At the r2SCAN level, the 14 O atoms (those within 4 Å of the defect) at an O vacancy holding one H (charge +1; as H on metal; the missing O was bonded to 3 In; nearest metals In at 1.9 Å, In at 2.2 Å, In at 2.3 Å, Ga at 2.9 Å and Ga at 3.5 Å) in InGaZnO4 (amorphous, quench rate = 3 K/ps) (remark: not checked against measurements; a learned potential made the glass; without the cell's charged background, about 0.2 eV higher per unit of positive charge) shows an average initial-state O 1s core-level binding energy shift relative to the same atoms in the defect-free structure of 0.15 eV.